{"formula": "hafnon (hafnium(IV) silicate)", "case": "copper-for-silicon substitution", "xc": "HSE06", "remark": "this method missed its lab check", "highest stable charge [e]": 1, "lowest stable charge [e]": -3}
{"formula": "stibnite Sb2S3", "sg": "Pnma", "case": "I on S's site, on the 4c site with 3 Sb neighbours at a mean 2.63 Å", "xc": "HSE06", "remark": "this method missed its lab check", "highest stable charge [e]": 1, "lowest stable charge [e]": -1}
{"formula": "InAl3As4", "sg": "P-43m", "case": "C on As's site, an ordered alloy", "xc": "r²SCAN with HSE06 band edges", "remark": "this method missed its lab check", "highest stable charge [e]": 0.00, "lowest stable charge [e]": -1}
{"formula": "ordered Ga0.25Al0.75P", "sg": "P-43m, cubic", "case": "platinum-for-aluminum substitution, atomically ordered alloy", "xc": "HSE06", "remark": "a charge may not be stable", "highest stable charge [e]": 2}